First-principles data

- CaLaRh4In2 (space group P-6m2), (11-20) slab, thickness t = 6.8 Å: HSE06 workfunction 3.50 eV
- HfRuPtSi2 (space group I-4m2), (100) slab, thickness t = 3.9 Å: WC workfunction 4.47 eV
- YPd2ZnGa2 (space group P-3m1), (11-20) surface, 8.5 Å film: r2SCAN workfunction 4.29 eV
- PtSbSe (space group Pmn21), (110) slab, thickness t = 9.6 Å: PBEsol workfunction 4.68 eV
- Sc3AsTe (space group P21/m), (100) slab, thickness t = 12.8 Å: HSE06 workfunction 2.75 eV
- Ba2LaAg6, film, in (10-10) orientation,, ~7 Å thick ({11-20} of the parent hexagonal lattice), outermost Ag replaced by Au: PBEsol workfunction 2.93 eV
- Ba3Sr3Ca (space group P63/m), (0001) slab, thickness t = 3.4 Å: PBEsol workfunction 2.54 eV
- WB2 (space group R-3m), (11-20) slab, thickness t = 7.5 Å: r2SCAN+SOC workfunction 4.93 eV